PBE run on (11-20)-oriented ordered In0.5Ga0.5N surface (space group No. 156), d_slab = 10.2 Å finished: γ_surf = 1.17 J/m^2
PET-OMat-S (machine-learned potential) run on (11-20)-oriented ZrMoN2 surface (space group No. 187), d_slab = 4.4 Å finished: γ_surf = 1.81 J/m^2
BLYP run on (11-20)-oriented Pb3S2Se surface (space group No. 164), d_slab = 8.4 Å finished: E_vac − E_VBM = 4.36 eV
PBE run on (11-20)-oriented TiTaSi2 surface (space group No. 166), d_slab = 7.2 Å finished: average nearest-neighbour interatomic distance = 2.514 Å, distance between the top and bottom atomic planes of the slab = 5.942 Å, minimum distance between any two atoms = 2.452 Å
revPBE run on Au9Cd3SnPb2 (space group No. 146) finished: calculated bandgap = 0.00 eV
r2SCAN+rVV10 run on (010)-oriented Pt3NiSi4 surface (space group No. 11), d_slab = 7.1 Å finished: calculated bandgap = 0.00 eV
PBEsol run on Hf2Zr2C3N (space group No. 160) finished: DOS near E_F (about ±0.4 eV) = 0.163 states/eV per atom
PBE0 run on ordered Mg0.5Zn0.5Sc2S4 (space group No. 216) (remark: doubtful: it includes the strain energy of another functional's geometry) finished: energy of mixing ΔE_mix (reference states: MgSc2S4 and ZnSc2S4, both in space group Fd-3m) = 1.296 meV atom⁻¹
RPBE run on (001)-oriented β-Ag2Te surface, d_slab = 3.9 Å (remark: doubtful: it includes the strain energy of another functional's geometry) finished: γ_surf = 0.23 J/m^2
PBEsol run on (010)-oriented Ge3Si6C surface (space group No. 8), d_slab = 7.5 Å finished: average nearest-neighbour interatomic distance = 2.195 Å, distance between the top and bottom atomic planes of the slab = 6.369 Å, minimum distance between any two atoms = 1.904 Å
LDA run on NaSbTe2 (space group No. 12) finished: cell volume per atom = 29.6 A^3/atom
PBE run on PbSnI2Br2, two-dimensional structure finished: cell length a = 4.518 Å, cell parameter along the b axis = 7.817 Å, average nearest-neighbour interatomic distance = 3.111 Å, vertical distance between the top and bottom atoms = 3.885 Å, mean interatomic distance between bromine and its 3 nearest neighbouring atoms = 3.054 Å, mean interatomic distance between iodine and its 3 nearest neighbouring atoms = 3.251 Å